We ran r2SCAN+rVV10 on polar orthorhombic (Pca21) HfO2 with La on 3.12% of the cation sites and V on 3.12% of the cation sites (stress-free, one quasi-random Hf30LaVO64 cell, uniform polarization reversal through the tetragonal structure) (remark: the tetragonal structure is distorted) and found that its average volume per cation in the transition-state structure is 33.73 Å^3 and its calculated electronic band gap (at the transition state) is 2.34 eV.
We ran r2SCAN+rVV10 on AlN with dual cation substitution by Ca (16.7%) and Zr (16.7%) in the layered-hexagonal (h-BN-type) phase, layers held planar (epitaxially strained to the (0001) plane of the wurtzite phase at -2% biaxial strain, single Al32Ca8Zr8N48 SQS) and found that its volume per cation is 22.09 Å^3, its c/a is 1.501 and its in-plane film stress, averaged over the two in-plane directions (tensile > 0) is -28.8 GPa.
We ran r2SCAN+rVV10 on oxygen-deficient antipolar Pbca ZrO2 with cation fractions of 6.25% Al and 3.12% Si compensated by vacancies at 1.56% of the oxygen positions (0 GPa, Zr29Al2SiO63 quasirandom supercell, single configuration) and found that its volume per cation is 33.12 Å^3.
When wurtzite AlN with 2.08% Li and 4.17% Hf on the cation sublattice (zero stress, single Al45Hf2LiN48 SQS, lowest-energy unconstrained switching path found, 48 f.u. reversed) is calculated with r2SCAN+rVV10, the average volume per cation in the transition-state structure is 21.55 Å^3, the c/a ratio in the transition-state geometry is 1.615 and the calculated electronic band gap (at the transition state) is 3.73 eV.
We ran r2SCAN+rVV10 on tetragonal (P42/nmc) Hf0.5Zr0.5O2 with Ca on 6.25% of the cation sites and Ta on 12.5% of the cation sites (stress-free, one quasi-random Hf13Zr13Ta4Ca2O64 cell) (remark: the tetragonal cell is distorted, and is tetragonal only on average) and found that its volume per cation is 34.00 Å^3.
We ran r2SCAN+rVV10 on tetragonal (P42/nmc) ZrO2 with Al on 6.25% of the cation sites and H on 3.12% of the anion sites (stress-free, one quasi-random Zr30Al2O62H2 cell) and found that its volume per cation is 33.30 Å^3.
We ran r2SCAN+rVV10 on antipolar o-ZrO2 (Pbca) with 6.25% of cation sites occupied by Ca and 6.25% by Mo (0 GPa, Zr28Ca2Mo2O64 quasirandom supercell, single configuration) and found that its volume per cation is 33.71 Å^3.
When tetragonal (P42/nmc) HfO2 with Ca on 6.25% of the cation sites and Ta on 12.5% of the cation sites (stress-free, one quasi-random Hf26Ta4Ca2O64 cell) is calculated with r2SCAN+rVV10 (remark: the tetragonal cell is distorted, and is tetragonal only on average), the volume per cation is 33.76 Å^3.
We ran r2SCAN+rVV10 on layered hexagonal Al0.67Sc0.33N (flatness imposed) with an P content of 4.17% on the anion sublattice (0 GPa, Al32Sc16P2N46 quasirandom supercell, single configuration) and found that its volume per cation is 22.44 Å^3 and its c/a is 1.235.
We ran r2SCAN+rVV10 on wurtzite ZnO with Ca on 25% of the cation sites ((0001) film at +2% biaxial strain, one quasi-random Zn36Ca12O48 cell, uniform polarization reversal through the layered hexagonal structure) and found that its average volume per cation in the transition-state structure is 24.13 Å^3, its c/a ratio in the transition-state geometry is 1.372 and its calculated electronic band gap (at the transition state) is 2.12 eV.
When Ga-doped Pbcn Hf0.75Zr0.25O2 (12.5 cat.% Ga) with compensating O vacancies on 3.12% of O sites (0 GPa, Hf21Zr7Ga4O62 quasirandom supercell, single configuration) is calculated with r2SCAN+rVV10, the volume per cation is 35.64 Å^3.
We ran r2SCAN+rVV10 on polar orthorhombic HfO2 (space group Pca2_1) with 6.25% of the cations replaced by Y and 6.25% by Nb (ε = +2% (biaxial), (001) film, Hf28Y2Nb2O64 SQS supercell, uniform P reversal, oxygen moving across the cation planes via a Pbcm structure) and found that its average volume per cation in the transition-state structure is 33.11 Å^3 and its calculated electronic band gap (at the transition state) is 3.33 eV.
When polar orthorhombic (Pca21) Hf0.25Zr0.75O2 with Sc on 12.5% of the cation sites and compensating vacancies on 3.12% of the O sites (stress-free, one quasi-random Zr21Hf7Sc4O62 cell, lowest unconstrained path found for polarization reversal in 32 formula units) is calculated with r2SCAN+rVV10, the average volume per cation in the transition-state structure is 33.50 Å^3 and the calculated electronic band gap (at the transition state) is 4.30 eV.
When rock salt AlN with Hf on 2.08% of the cation sites and C on 2.08% of the anion sites (stress-free, one quasi-random Al47HfCN47 cell) is calculated with r2SCAN+rVV10, the volume per cation is 16.67 Å^3.
When the antipolar Pbca phase of Hf0.5Zr0.5O2 with Zn substituted on 3.12% of the cation sites and 1.56% of the O sites vacant for charge compensation (coherent with the (111) plane of the polar phase at 0% biaxial strain, in its own most stable orientation, one SQS supercell (Zr16Hf15ZnO63)) is calculated with r2SCAN+rVV10, the volume per cation is 33.45 Å^3 and the in-plane film stress, averaged over the two in-plane directions (tensile > 0) is 1.7 GPa.
We ran r2SCAN+rVV10 on antipolar o-Hf0.5Zr0.5O2 (Pbca) with 3.12% of cation sites occupied by Sr and 3.12% by W (0 GPa, Hf15Zr15SrWO64 quasirandom supercell, single configuration) and found that its volume per cation is 33.47 Å^3.